DFT results

Within r2SCAN meta-GGA, a nickel interstitial in baddeleyite-type hafnium(IV) oxide (charge +2, atom: Hf with 7 O at 2.04 to 2.20 Å, 3.0 Å from the defect) is found to have a ground-state partial charge on hafnium from Bader analysis of 2.67 e and a defect-induced change in the Bader charge on hafnium of 0.01 e.